DFT results

* bcc Mo Σ33 (33.6°) asymmetric grain boundary (-2 -13 5)/(-3 -3 2) with an O interstitial, site ranked 1 of 90 from the most stable by a learned potential, 0.72 solute atoms per nm²: LAK + Landauer transport (remark: the same calculation in r2SCAN missed its lab check on pure metals' clean boundaries) specific resistance added to the clean boundary's 0.037 fΩ m², specific resistance 0.923 fΩ m², mean electron reflection probability (incident from the (-2 -13 5) grain) 52.2 %, mean electron reflection probability (incident from the (-3 -3 2) grain) 51.7 %, Landauer conductance per area 0.5631 ×10¹⁵ S/m²
* Zn at the Σ5 (210)[001] symmetric tilt grain boundary in fcc Cu, substituting for Cu, 3.5 solute atoms per nm²: LAK + Landauer transport (remark: the same calculation in r2SCAN missed its lab check on pure metals' clean boundaries; may not be converged) specific resistance added to the clean boundary's -0.013 fΩ m², specific resistance 0.132 fΩ m², mean electron reflection probability 13.2 %, Landauer conductance per area 1.002 ×10¹⁵ S/m²